Simulation summary

Q: What does GGA-PBEsol give for vacancy-ordered double perovskite Rb2SnBr6 in Fm-3m (at 4 GPa) (remark: doubtful)?
A: The direction-averaged optical dielectric constant is 4.457 and the n∞ (orientational average) is 2.111.